{"compound": "Rb₂MgWO₂(PO₄)₂", "space_group": "P1", "method": "r²SCAN", "total magnetic moment per atom [μB per atom]": 0.00}
{"compound": "beta-V2N", "space_group": "P-31m", "system": "dilute Ag solute", "method": "r²SCAN", "solution energy of Ag on the V site [eV]": 3.76, "heat of solution of silver on the vanadium sublattice at the solubility limit [eV]": 3.76, "volume change per Ag atom substituting for V [Å³]": 6.0, "Ag–vacancy binding energy for Ag on the V site [eV]": 1.76}